DFT results

bare (10-10) facet of hexagonal wurtzite ZnO, surface Zn atom (bonded to 3 O, and to F of the adsorbate; 0.2 Å above the adsorbate-free surface's top heavy atom; one of 2 alike) beside reacted ClF3 (split into ClF2 (on O and Zn) and F (on Zn)), adsorbed at a surface density of 0.75 × 10¹⁴ per cm² by r2SCAN ΔSCF on r2SCAN+rVV10 geometries (remark: its lab check passed, but had no case like this; other products may be lower) → Zn 2p3/2 chemical shift referenced to the substrate's own Zn 2p3/2 line 0.84 eV, Zn 2p3/2 XPS shift due to initial-state effects, measured from the substrate's own peak 0.37 eV, screening component of the substrate-referenced zinc 2p3/2 binding-energy shift 0.47 eV